## O on hfac-precovered Ir(111) (1.9 hfac nm⁻²), 1.61 nm² cell, hfac: hexafluoroacetylacetonate
rev-vdW-DF2 results
closest O(ads)–Ir(surf) contact: 2.05 angstrom